Ag4Au2TaNbSe8 (space group P-4m2) | r²SCAN | ε(0) 6.2
monoclinic BaPbZnO2Br2 (space group Cm) | r²SCAN | ε(0) 16.2